Computed values

Within PET-MAD-S 1.6 (machine-learned potential), Cs2PoAt6 [#225] is found to have a formation enthalpy of -1.08 eV atom⁻¹.

Within r²SCAN+rVV10, an isolated sheet of GeTiSe3 [#148] (1-layer slab) is found to have a formation enthalpy of -0.72 eV atom⁻¹.

Sc2Al3Ge2 (scandium aluminum germanide) [#12] was studied in LDA (remark: doubtful: it includes the strain energy of another functional's geometry), where its formation enthalpy equals -0.55 eV atom⁻¹.

Mg2NbN3 (magnesium niobium nitride) [#15] was studied in HSE06 (remark: doubtful: it includes the strain energy of another functional's geometry), where its formation enthalpy equals -1.16 eV atom⁻¹.